Calculations on W on Ga's site with added H near the interface of amorphous Al2O3 on β-Ga2O3(-201) (0.3 Å on the β-Ga2O3 side of interface 1) with TASK (remark: one site in one model; shallow levels aren't counted; the passivant doesn't stay bonded at the defect; includes a wider rearrangement of the stack; its depth differs with its charge) yield a stable defect charge with Fermi energy at the valence band top of β-Ga2O3 of 4 e and a ground-state charge q at the n-type limit (E_F = CBM) of β-Ga2O3 of -3 e.